crystal  space group  system  theory  remark  density of states within about 0.4 eV of the Fermi energy [states/eV per atom]
TaWSe3Te  P3m1  Nb substituting for Ta (next to 3 Se and 3 Te), 1 in 8  HSE06  doubtful: the cells may differ in a second way, such as a distortion that only some of them made, so their differences needn't come from the stated change  0.276
Au2AgZn  P4/mmm  neutral gold-on-zinc antisite defect, supercell size: 32 atoms  GGA-PBEsol  -  0.270